Simulation summary

TaScMg₂O₆ (R3) / r²SCAN / clamped-ion dielectric permittivity ε(∞): 4.01 / lowest optical phonon frequency at Γ: 197 cm-1 / wavenumber of the highest vibrational mode at the Brillouin zone center with TO–LO splitting: 797 cm-1
lanthanum fluorocarbonate (La(CO₃)F) (P6̄2c) / r²SCAN / clamped-ion dielectric permittivity ε(∞): 3.17 / lowest optical phonon frequency at Γ: 52 cm-1 / wavenumber of the highest vibrational mode at the Brillouin zone center with TO–LO splitting: 1568 cm-1
gurimite (barium orthovanadate) / r²SCAN / clamped-ion dielectric permittivity ε(∞): 3.68 / lowest optical phonon frequency at Γ: 41 cm-1 / wavenumber of the highest vibrational mode at the Brillouin zone center with TO–LO splitting: 935 cm-1
MgHo₂GeO₆ (P2₁/c) / HSE06 / clamped-ion dielectric permittivity ε(∞): 3.75 / lowest optical phonon frequency at Γ: 89 cm-1 / wavenumber of the highest vibrational mode at the Brillouin zone center with TO–LO splitting: 705 cm-1
Ra₃As₂O₈ (P3̄) / r²SCAN / clamped-ion dielectric permittivity ε(∞): 2.69 / lowest optical phonon frequency at Γ: 46 cm-1 / wavenumber of the highest vibrational mode at the Brillouin zone center with TO–LO splitting: 948 cm-1
TaGaCa₂O₆ (P2₁/c) / HSE06 / clamped-ion dielectric permittivity ε(∞): 3.96 / lowest optical phonon frequency at Γ: 98 cm-1 / wavenumber of the highest vibrational mode at the Brillouin zone center with TO–LO splitting: 838 cm-1
SnCd₄Mg₁₀Te₁₆ (Imm2) / r²SCAN / clamped-ion dielectric permittivity ε(∞): 6.05
NdTbGaAlO6 (P-1) / HSE06 / clamped-ion dielectric permittivity ε(∞): 3.99 / lowest optical phonon frequency at Γ: 94 cm-1 / wavenumber of the highest vibrational mode at the Brillouin zone center with TO–LO splitting: 723 cm-1